{"formula": "KAlHfSiN4", "sg": "P21/m", "xc": "HSE", "calculated VBM–CBM gap [eV]": 2.62}